| Compound | Symmetry | Method | Mean Bader basin volume V_Bader of Ni [Å^3] | Mean Bader basin volume V_Bader of P [Å^3] |
|---|---|---|---|---|
| Ni3P2 | C2/m | r2SCAN meta-GGA | 10.3 | 13.7 |